First-principles data

W(Hf) substitutional point defect at the 180° domain wall with (010) wall plane in FE orthorhombic Pca2_1 HfO2, tetragonal order parameter of opposite sign on the two sides, polar layers in registry, local Pbca stacking, charge q = +2, defect at (0, 0, 0) referred to the nonpolar parent cell, 53 Å² of wall per defect / r2SCAN+rVV10 / shortest W bond length at the most stable site at the domain wall: 1.83 Å / Bader atomic charge of W in the minimum-energy configuration at the domain wall: 3.16 e / distance from W to its nearest bonded neighbour in the preferred domain: 1.83 Å / q_Bader(W) in the preferred domain: 3.16 e